Simulation summary

surface obtained from fluorinated wurtzite ZnO(0001) (bridging F density 5.6 nm⁻²) by substituting 2 F per O at a density of 2.8 O nm⁻², reaction O(surface) + F2(g) → 2 F(surface) + 1/2 O2(g), 1.08 nm² cell | HSE06//r2SCAN+rVV10 (remark: not checked against measurements; a rebuilt layer, which a real surface needn't reach; the polar slab has an unscreened field) | mean reaction energy (from zero up to this coverage) -4.78 eV
surface-bound CH on aluminum-terminated θ-CuAl₂(001) | optB88-vdW//rev-vdW-DF2 (remark: the same calculation in rev-vdW-DF2 missed its lab check) | formation energy (against CH4(g) and H2(g)) 0.63 eV
[Ti(C₅HF₆O₂)(OH)₃(H₂O)](aq), distorted octahedral, singlet, ligand bound by 2 carbonyl O; ligand, in any protonation state: hexafluoroacetylacetonate | ωB97M-V/SMD//B3LYP-D4 with no outer waters | intrinsic atomic orbital charge on Ti 1.47 e | intrinsic atomic orbital charge on the hexafluoroacetylacetonate ligand -0.54 e | mean intrinsic atomic orbital charge per hydroxide ligand -0.36 e | intrinsic atomic orbital charge on the water ligand 0.14 e | intrinsic atomic orbital charge on the most positive H 0.434 e
Si-for-Sc substitution at the coincidence-site-lattice interface of Al₃Sc(111) with O-terminated α-quartz SiO₂(0001), substituting on the most compressed Sc site, one solute atom per 0.87 nm², matched at 3:4 surface cells, rotated by 30°, SiO2 strained by 1.7% and 1.7% | r²SCAN (remark: not checked against measurements; an idealized interface, with no sites tried inside the SiO2; the partner has distorted; a lower structure may exist; the solute relaxes over 1 Å off that site) | segregation energy from a substitutional site in bulk Al3Sc (negative if bound) -2.01 eV
PSG with a cation fraction P/(P + Si) of 1/9 (model Si₃₂P₄O₇₄), reaction P=O + NH3 → P(NH2)-OH of one molecule with one P=O bond, at one 1.46 Å bond picked as typical, with the attacked P bonded to O at 1.46, O at 1.55, O at 1.57 and O at 1.58 Å, and the double bond's O to 1 P, in the product | r2SCAN+rVV10 (remark: the glass is a bond-switching model) | distance from the attacked P to the double bond's O 1.67 Å | distance from the attacked P to the molecule's N 1.65 Å | distance from the molecule's N to the transferred H 2.44 Å | distance from the double bond's O to the transferred H 0.98 Å
α-quartz SiO2 (space group P3221), F on O's site next to F on O's site, in its lowest form at each charge | HSE06 (remark: not checked against measurements) | lowest principal value of the elastic dipole (positive if it expands the crystal) (charge 0) -4.0 eV | middle principal value of the elastic dipole (positive if it expands the crystal) (charge 0) 1.5 eV | highest principal value of the elastic dipole (positive if it expands the crystal) (charge 0) 8.4 eV
hydroxylated (1̄11) surface of monoclinic HfO₂ with 2.3 terminal OH/nm² and 2.3 bridging OH/nm², band of the Hf-O stretch of OH bonded to Hf (mixed with the torsion of OH bonded to Hf; 2 modes per cell) at the reacting site before the step O-H* + HfI4 → O-HfI3* + HI, 1.3 nm² cell | r2SCAN+rVV10 (remark: not checked against measurements; less sure, as it couples to atoms that were held) | infrared intensity (per cell, field normal to the surface) 100 km/mol
gaseous AlCl2(SMe)⁺, doublet, cation of: dichloro(methanethiolato)aluminium | ωB97X-D3(BJ) | zero-point energy 1.139 eV | lowest harmonic wavenumber 20 cm-1 | highest harmonic wavenumber 3204 cm-1